Calculated properties

r2SCAN+rVV10 run on a shorted capacitor of polar (Pca21) Hf0.5Zr0.5O2 (001) between Ti-ended TiN(111) electrodes, 8 cation planes thick, ordered alloy, rock-salt TiN strained to fit the film, abrupt single-domain model, polarization counted from cubic fluorite, with Y in place of all the outermost cations and 1/2 O removed for each outermost cation at its top interface, polarized away from the top interface (remark: not checked against measurements; the film became distorted at an interface) finished: zero-field surface-normal polarization of the local structure at mid-thickness (cubic fluorite taken as P = 0) = 40.1 μC/cm², mid-film electric displacement = 36.3 μC/cm², perpendicular strain ε⊥ at the centre of the film, measured from bulk with the same in-plane lattice = 0.4 %, mean out-of-plane polar shift between the cation and anion sublattices in the bulk = 0.29 Å
r2SCAN+rVV10 run on a shorted capacitor of wurtzite AlN (0001) between Pt(111) electrodes, 8 cation planes thick, fcc Pt strained to fit the film, abrupt single-domain model, with 1/3 H added for each outermost cation at its top interface, polarized away from the top interface (remark: not checked against measurements; an electrode reconstructed) finished: zero-field out-of-plane polarisation of the structure at the film centre, referenced to the layered hexagonal structure = 135.6 μC/cm², mid-film electric displacement = 135.9 μC/cm², perpendicular strain ε⊥ at the centre of the film, measured from bulk with the same in-plane lattice = 0.0 %